Calculated properties

Calculations on Ni2I3Cl (C2/m) with r2SCAN+U+rVV10 yield a formation enthalpy of -0.44 eV per atom.
Calculations on Cu7Ag (Pmmm) with r²SCAN yield a formation enthalpy of 0.05 eV per atom.
With r²SCAN, we obtain for Mg2HfTi (R3m) a formation enthalpy of 0.08 eV per atom.
Calculations on Na2CuHgBr6 (P1) with r2SCAN+rVV10 yield a formation enthalpy of -0.96 eV per atom.